We ran DFT (PBE) on AlB2-type TiB2 and found that its density of states within about 0.2 eV of the Fermi level is 0.127 states/eV per atom.

When rhombohedral Li3In2 (space group R-3m) is calculated with DFT (PBE), the density of states within about 0.2 eV of the Fermi level is 0.217 states/eV per atom.

We ran revPBE on W3Ti2 (space group I4/mmm) and found that its density of states within about 0.2 eV of the Fermi level is 1.237 states/eV per atom.

We ran DFT (PBEsol) on hexagonal VB2 and found that its density of states within about 0.2 eV of the Fermi level is 0.395 states/eV per atom, its mean Fermi velocity is 5.000 10⁵ m/s, its shear modulus (Hill average) is 256.9 GPa, its Young's modulus (Hill average) is 599.4 GPa, its elastic constant C11 is 713.4 GPa and its elastic constant C12 is 125.6 GPa. Experiment gives it a Young's modulus of 510 GPa.

When YAl2 (space group Fd-3m) is calculated with LAK, the density of states within about 0.2 eV of the Fermi level is 0.535 states/eV per atom.

When NiAs-type PdSb (+2% (0001) biaxial strain) is calculated with DFT (PBEsol), the density of states within about 0.2 eV of the Fermi level is 0.498 states/eV per atom, the mean Fermi velocity is 7.483 10⁵ m/s, the Drude plasma energy (mean over directions) is 6.701 eV, the Drude plasma energy (in the basal plane) is 6.861 eV, the Drude plasma energy (along c) is 6.369 eV and the resistivity times mean free path, ρλ (mean over directions) is 9.831 10⁻¹⁶ Ω m².

When B2 ZrRu is calculated with r2SCAN meta-GGA, the density of states within about 0.2 eV of the Fermi level is 0.255 states/eV per atom and the mean Fermi velocity is 7.451 10⁵ m/s.

When trigonal Nb2C (space group P-3m1) is calculated with BLYP, the density of states within about 0.2 eV of the Fermi level is 0.490 states/eV per atom.

When AgAl4 (space group I4/mmm) is calculated with DFT (PBEsol), the density of states within about 0.2 eV of the Fermi level is 0.331 states/eV per atom, the Drude plasma energy (mean over directions) is 9.099 eV, the Drude plasma energy (in the basal plane) is 9.787 eV, the Drude plasma energy (along c) is 7.539 eV, the resistivity times mean free path, ρλ (mean over directions) is 7.424 10⁻¹⁶ Ω m² and the resistivity times mean free path, ρλ (in the basal plane) is 6.563 10⁻¹⁶ Ω m².

We ran r2SCAN meta-GGA on Ru3Mo (space group P4/mmm) (on the lattice of W3Mo) and found that its density of states within about 0.2 eV of the Fermi level is 1.133 states/eV per atom, its spin polarisation near the Fermi level is -0.70 % and its largest spin moment on one atom is 1.478 μB.

We ran r2SCAN meta-GGA on rhombohedral Bi (at a pressure of 2 GPa) (remark: doubtful) and found that its density of states within about 0.2 eV of the Fermi level is 0.050 states/eV per atom.

We ran r2SCAN meta-GGA on hcp Zn (+4.5% (11-20) biaxial strain) and found that its density of states within about 0.2 eV of the Fermi level is 0.214 states/eV per atom, its mean Fermi velocity is 13.57 10⁵ m/s, its Drude plasma energy (mean over directions) is 8.837 eV, its resistivity times mean free path, ρλ (mean over directions) is 9.771 10⁻¹⁶ Ω m², its energy relative to the unstrained cell is 31.17 meV/atom and its mean in-plane stress, positive in tension is 6.556 GPa. In the lab, unstrained Zn (P63/mmc) shows a plasma energy of 10.01 eV.